Computed values

* near-interfacial N_i defect in the SiO2-on-Si(001) structure (model #2), 1.3 Å into the Si from interface 1, bonded to 3 Si at charge +1, bonded to 3 Si at charge -1, Fermi level at the VBM of Si, against N2 molecules: HSE06 hybrid DFT (remark: one site in one model; includes a wider rearrangement of the stack; the defect moves or rebonds away from this site; not checked against measurements) E^f (q = 0) 0.02 eV, E^f (q = -1) 0.83 eV
* the reaction SiH2Cl2* → SiHCl2* + H* on Ni-terminated δ-Ni2Si(100) (axes b < a < c) precovered with 22.9 Ni per nm², 1.05 nm² cell: rev-vdW-DF2 (remark: this method missed its lab check on clean surfaces' barriers; an adsorbed state may be short-lived; it may split as it lands; the saddle is mainly another motion than the bond's breaking) activation energy (Ea) relative to the adsorbed reactant state 0.04 eV
* bare CoSi2(111), ending in a Si-Co-Si trilayer, surface Co atom (bonded to 7 Si, and to Cl of the adsorbate; 0.5 Å below the adsorbate-free surface's top heavy atom; one of 2 alike) beside reacted SnCl4 (split into Cl2Sn (on Co and Si) and 2 × Cl (on Co and Si)), coverage 0.91 per nm²: r2SCAN on r2SCAN+rVV10 geometries (remark: other products may be lower) initial-state Bader charge of Co (no core hole) -0.87 e, Bader charge of Co with the core hole (hole charge included) -0.59 e, highest minus lowest initial-state Co 2p3/2 core-level shift (CLS) among like atoms 0.06 eV
* β-Si3N4(0001) with 6.0 NH2 and 6.0 NH per nm², reaction N-SiH(NMe2)2* + NH2 → N-SiH(NH2)(NMe2)* + NMe2 (ligand's substitution by a radical; following N-H* + SiH(NMe2)3 → N-SiH(NMe2)2* + HNMe2; the grafted Si is bonded to one NH of the surface), 1.50 nm² cell: HSE06-D3(BJ)//r2SCAN+rVV10 with a CCSD(T) cluster correction (remark: not checked against measurements; an electron probably moves on adsorption; the surface has already gained unpaired spins) precursor-state adsorption energy before reaction (negative = bound) -0.24 eV
* splitting of the silicon model compound Si(OH)3-SiH(SiH3)2 at the Si-Si bond by the HF2⁻ anion in water, 3 further explicit waters, etchant at 1 mol/L, associative path: ωB97M-V/C-PCM//B3LYP-D4 (remark: this method missed its lab check; the change with temperature is unreliable) lg(k/s⁻¹) per bond from Eyring theory at 80 °C and c(etchant) = 1 mol/L 4.1
* Hf (P63/mmc), B migration by the interstitial mechanism, at the highest saddle for diffusion within the (001) plane, B next to 6 Hf: r2SCAN meta-GGA shortest B-Hf interatomic distance 2.21 Å, separation of the boron atom from the closest ideal B-neighboring hafnium lattice site 1.56 Å, B jump distance 3.19 Å
* vanadium disilicide (P6222), interstitial phosphorus (P_i), most stable site, P next to 4 Si and 4 V, P taken from P2 gas: PBEsol on rescaled r2SCAN geometries (remark: not checked against measurements) E_sol (no ZPE) 2.74 eV, dissolution energy with r2SCAN zero-point correction 2.79 eV
* m-hafnium dioxide, titanium–zirconium complex (TiHf–ZrHf), charge +1, spin 1/2, about C1 symmetry, nucleus: Ti with 7 O at 1.88 to 2.24 Å, part of the defect, 2.06 Å from the atom with the most spin: DD-PBE0 on HSE06 geometries (remark: not checked against measurements) ⁴⁷Ti QCC 11.2 MHz
* rock-salt lead sulphide, interstitial fluorine (F_i): r2SCAN+rVV10 with HSE06 band edges (remark: a lower state may be missing; this method missed its lab check) upper limit of the stable charge-state range 0.00 e, lowest thermodynamically stable charge state -1 e
* Cl–Ge(100)(2×1) with one Ge–Cl bond per dimer atom, surface Ge atom (bonded to 2 Ge, and to 2 O of the adsorbate; 3.6 Å below the adsorbate-free surface's top heavy atom) beside reacted RuO4 (inserted into a surface bond), coverage 0.78 per nm²: PBEsol ΔSCF on r2SCAN+rVV10 geometries (remark: its lab check passed, but had no case like this; a 3p hole stands in for the 3d one; other products may be lower) Ge 3d5/2 core-level binding energy (CLBE, from the surface's pre-adsorption vacuum level, aligned to one measured peak) 36.12 eV, ΔEB(Ge 3d5/2) relative to the substrate line 0.92 eV
* α-cristobalite SiO2(101) with 4.9 single silanols per nm², band of the antisymmetric C-H stretch of CH3 bonded to N (2 modes per cell) at the reacting site after the step O-HfCl3* + Me2NNH2 → O-HfCl2(NHNMe2)* + HCl (earlier: HfCl4 binds at O-H and loses Cl as HCl), 1.6 nm² cell: r2SCAN+rVV10 (remark: the product may have lower forms) mean bond length ⟨r⟩ of the stretching bonds 1.089 Å, Cartesian spring constant between the bonded atoms along the internuclear axis 31.0 eV/Å²
* gallium(III) phosphide, magnesium–oxygen complex (MgGa–OP), charge -1, spin 1/2, about Cs symmetry, nucleus: Ga with 4 P at 2.35 to 2.36 Å, 3.87 Å from the atom with the most spin, mean of 2 alike: HSE06 hybrid DFT atomic spin population (Voronoi partitioning) 0.028 electrons, net s-electron spin within the atom's projector augmented-wave sphere 0.009 electrons, net p-electron spin within the atom's projector augmented-wave sphere 0.012 electrons, d contribution to the site's PAW-sphere spin magnetisation 0.005 electrons
* hydroxylated rutile SnO2(110) with surface densities of 4.7 terminal and 4.7 bridging OH per nm², W atom (in F5W; bonded to 5 F, and to O of the surface) of the adsorbed product of the step O-H* + WF6 → O-WF5* + HF, coverage 0.78 per nm²: PBEsol ΔSCF on r2SCAN+rVV10 geometries (remark: its lab check passed, but had no case like this; its calibration, in a metal, may not carry over; the product may have lower forms; less sure, as electrons probably drifted into a level that the hole pulls down; functionals disagree widely; less sure for a transition metal in a compound) W 4f7/2 core-level binding energy (CLBE, from the surface's pre-adsorption vacuum level, aligned to one measured peak) 41.88 eV
* amorphous SiO2 containing one OH for every six silicon atoms (simulated as Si36O75H6), one NO molecule, at one cell's bottleneck, centred 2.35 Å from the nearest atom of the undisturbed glass, closest contact N to O 2.58 Å: PBE0-D3(BJ) on r2SCAN+rVV10 geometries (remark: not checked against measurements; the glass is a bond-switching model; the search can miss sites where the gas takes an electron or reacts) permeation activation energy EP (maximum along the most favorable pathway through the glass, measured from the free gas) 0.21 eV, diffusion energy barrier ΔE_diff (top of the easiest pathway through the glass, with the lowest-energy site as zero) 0.53 eV
* the Σ67 (337)[1-10] symmetric tilt grain boundary in rock-salt MgO: r2SCAN meta-GGA (remark: not checked against measurements) reversible work of separation into plain, relaxed crystal faces 4.34 J/m2, perfect-crystal cleavage energy for the planes of the boundary 6.93 J/m2
* a regular Al-O bond near the interface of Al2SiO5 on GaN(0001), 1.1 Å into the amorphous Al2SiO5 from interface 2, the N face, (000-1), of GaN against Al2SiO5, total charge 0, reaction: Al-O + H2 → Al-H + H-O: r2SCAN meta-GGA (remark: one path at one site in one model; the bonds that change differ from those named; the products have a lower arrangement; not checked against measurements) final-state energy on the reaction path, measured from the unreacted neutral site and isolated H2 2.15 eV
* adsorbed acetic acid on the bare (0001) surface of rhenium, coverage 0.95 per nm², intact: r2SCAN+rVV10 (remark: this method missed its lab check; at best metastable, as a reacted form is lower in r2SCAN+rVV10) adsorption energy (negative if bound) -1.11 eV
* a-In-Ga-O (cation ratio In:Ga = 1:5), O atom (bonded to 3 Ga; 3.04 Å from the defect) at an O vacancy holding one H (charge -1; as H on metal; the missing O was bonded to 1 In and 2 Ga; nearest metals Ga at 1.6 Å, In at 1.7 Å, Ga at 2.2 Å, Ga at 3.3 Å and In at 3.4 Å): LAK on r2SCAN geometries (remark: such values missed their lab check; a learned potential made the glass; metals trap two of the electrons, and in HSE06 such forms are almost never as stable as charge +1; includes a lasting rearrangement of the glass) electric quadrupole coupling constant C_Q of the O-17 nucleus 5.07 MHz
* non-crystalline Nb2O5, reaction Nb-O + H2S → Nb-SH + H-O of one molecule with one Nb-O bond, at one 2.01 Å bond picked as typical, with the attacked Nb bonded to 5 O, and the leaving O to 2 Nb at an angle of 141° to the bond: rev-vdW-DF2 on r2SCAN+rVV10 geometries (remark: barely checked against measurements; a learned potential made the glass; probably about 0.2 eV too low, to judge by coupled cluster on molecules; the search is unsure in glasses with a metal; the attacked bond doesn't fully break) TS energy (relative to the isolated molecule and bare glass) 1.06 eV
* CH3CH2OH(a) → CH3CHOH(a) + H(a) on Ru(0001) precovered with 1.3 2,4-dimethylpentadienyl/nm², 1.59 nm² cell, dmpd: 2,4-dimethylpentadienyl: harmonic transition-state theory on rev-vdW-DF2 (remark: this method missed its lab check on clean surfaces' barriers; any barrier to entering the layer is left out) log10 γ (reaction probability per gas-phase collision with the surface, no blocking by the layer, 300 °C) -3.1
* Ni(CH2CHCH2)2 adsorbed on the Si-terminated NiSi2(111) surface pre-covered by 7.8 H nm⁻², 1.15 nm² cell: r2SCAN+rVV10//rev-vdW-DF2 (remark: the same calculation in rev-vdW-DF2 missed its lab check on clean surfaces; the layer rearranges into a higher form than its reference, and a lower one may exist) adsorption energy E_ads (negative = bound) -1.55 eV, adsorption energy relative to that on the clean surface (positive = destabilized) 1.62 eV
* freestanding ZrO2 membrane with (111) faces and 5 cation layers, derived from the polar oIII polymorph (Pca2_1), polar axis c, with 4 × (O replaced by 2 F) on each face per 46 Å² cell: LDA on r2SCAN+rVV10 geometries (remark: not checked against measurements; includes the effect of the field from its faces' net charge) ΔE vs. bulk m-phase (P21/c) and free HF and H2O at 0 K -268.9 meV per cation
* vanadium aluminum carbide (P63/mmc), vacancy-mediated indium diffusion, on Al's site, paired with a vacancy of Al: RPBE on r2SCAN geometries (remark: the same calculation in r2SCAN missed its lab check) activation energy of diffusion at a fixed vacancy concentration 0.56 eV
* aluminum nitride, substitutional nickel impurity at the aluminum site (NiAl), charge -1, 2 unpaired electrons, no free-carrier scattering, 1e20 defects/cm³: PBEsol (partly with r2SCAN force constants) + T-matrix and Boltzmann transport (remark: the same calculation in r2SCAN missed its lab check on dopants that give free carriers; the defect's scattering is probably a little low; leaves out scattering by the defect's spin or reorientation; from a small supercell, whose images affect the defect strongly; sensitive to a small gap between the defect's levels) average inverse relaxation time for phonon-defect scattering at 2 THz (force-constant change ΔK only) 1.6 ns⁻¹, average inverse relaxation time for phonon-defect scattering at 3 THz (force-constant change ΔK only) 12 ns⁻¹, average inverse relaxation time for phonon-defect scattering at 4 THz (force-constant change ΔK only) 67 ns⁻¹, average inverse relaxation time for phonon-defect scattering at 6 THz (force-constant change ΔK only) 120 ns⁻¹, average inverse relaxation time for phonon-defect scattering at 8 THz (force-constant change ΔK only) 94 ns⁻¹, average inverse relaxation time for phonon-defect scattering at 12 THz (force-constant change ΔK only) 78 ns⁻¹
* hexagonal lanthanum(III) oxide (P-3m1), nitrogen–nitrogen complex (NO–NO), charge +3, spin 1/2, on the O site with 4 La at a mean 2.39 Å and the O site with 4 La at a mean 2.39 Å, about Ci symmetry, nucleus: O with 6 La at 2.35 to 2.87 Å, 4.58 Å from the atom with the most spin, mean of 2 alike: r2SCAN on HSE06 geometries (remark: in a test radical the isotropic part was over 25% off the all-electron value) isotropic ¹⁷O HFCC -1.00 MHz, ¹⁷O dipolar hyperfine coupling T (A∥ = a_iso + 2T) -0.83 MHz
* wurtzite GaN (P63mc), Fe on Ga's site next to Zn on Ga's site, charge 0, spin 2, about C1 symmetry, nucleus: Ga with 4 N at 1.94 to 1.98 Å, 3.2 Å from the atom with the most spin: PBEsol on HSE06 geometries (remark: the isotropic part lacks core polarization) ⁶⁹Ga isotropic hyperfine coupling 14.9 MHz, axial hyperfine coupling constant b of ⁶⁹Ga (with A∥ = a + 2b) 1.75 MHz
* a Ga dangling bond (backed by three N) near the interface of SiO2 on the polar faces of GaN, 0.7 Å into the GaN from interface 1, the Ga face, (0001), of GaN against SiO2, total charge 0, reaction: among the atoms of Ga-H + HF, a step that breaks Ga-O and F-H and forms Ga-F and H-H: HISS (remark: one path at one site in one model; a more direct path may be much lower; the H2 is bound to the site; an end point may not be fully relaxed; the top is that of the reactants' approach, before the bond breaks; the climb out of an intermediate well exceeds this barrier; more than one step, with one saddle converged; not checked against measurements) energy barrier from the initial state to the transition state 0.30 eV
* regular As-As bond with added NH near the interface of Al2O3 on As-terminated GaAs(001), 1.0 Å into the GaAs from interface 1, the upper As-terminated (001) face of GaAs against Al2O3: HSE06 hybrid DFT (remark: one site in one model; the passivant doesn't stay bonded at the defect) net spin magnetic moment in charge state -2 0.00 μ_B
* NO adsorbed on Si0.5Ge0.5(100), with OH on each dimer's Si and H on its Ge, on alternate sides of the row, coverage 0.82 per nm², intact: r2SCAN+rVV10 (remark: one random arrangement of the alloy; at best metastable, as a reacted form is lower in r2SCAN+rVV10) net Bader charge of the adsorbate -0.17 e, adsorbate-induced shift of the vacuum level 0.12 eV, absolute net spin population of the adsorbate from Hirshfeld analysis 0.96 μ_B
* 4H-silicon carbide (P63mc), boron–scandium complex (BC–ScSi), in its lowest form at each charge: HSE06 hybrid DFT (remark: not checked against measurements) relaxation volume at charge -1, Fermi level at the top of the valence band 13.5 Å³, relaxation volume (charge state -1, electron reservoir at the CBM) 13.1 Å³, formation energy shift per percent of tensile biaxial (001) strain, q = -1, at EF = EV -332 meV/%, lowest slope of formation energy vs. tensile strain among defect orientations, uniaxial stress along [100], charge -1, Fermi level at the valence band maximum -182 meV/%, strain coefficient of the formation energy (tension positive) for uniaxial loading along [100] with free lateral relaxation, most positive over orientations, charge -1, Fermi level at EV -106 meV/%
* fluorite calcium fluoride, substitutional oxygen impurity at the fluorine site (OF), net spin 1 μB at charge +2 and 0 μB at charge +1: HSE06 hybrid DFT (remark: from an extrapolated curve; such barriers missed their lab check, and real ones can be far lower) ΔEb for h⁺ capture (Marcus), initial charge state +1 0.21 eV
* *MoOCl3 → *MoCl3 + *O on NH*-precovered Mo(110), 10.7 NH* nm⁻², 1.12 nm² cell: rev-vdW-DF2 (remark: the layer rearranges into a higher form than its reference, and a lower one may exist; further bonds break past the saddle) dTS(Mo-O), breaking bond 2.86 Å, modulus of the imaginary harmonic frequency of the transition structure on a rigid slab 43 cm^-1, total net Bader charge of the adsorbed species in the TS geometry -1.68 e, ZPE correction to the forward barrier -0.01 eV